Compound; Symmetry; Case; Method; Remark; Eb to the dislocation (q = 0, Eb > 0 attractive) [eV]
hexagonal SiC; P63mc; O interstitial at the C-core 30° basal Shockley partial dislocation, 4H polytype, Burgers vector 1/3⟨1-100⟩, line along ⟨11-20⟩, glide plane (0001), core structure: glide set, with its core atoms paired along the line, one defect per 12.3 Å of line; dielectric-dependent r²SCAN hybrid on r²SCAN geometries; "the same calculation in r2SCAN missed its lab check in Si; the core shifts or is rebuilt, so it depends on the defects' spacing"; 2.68